rhombohedral Sc3As2 in R-3, rhombohedral
functional: r2SCAN meta-GGA
density: 4.68 g/cm³
energy above competing phases: 70 meV/atom
cohesive energy: 4.82 eV/atom
states at Fermi level: 0.61 per eV per atom

CsCrCl3 in I4/mmm
functional: r2SCAN meta-GGA
density: 1.21 g/cm³
energy above competing phases: 329 meV/atom
cohesive energy: 3.10 eV/atom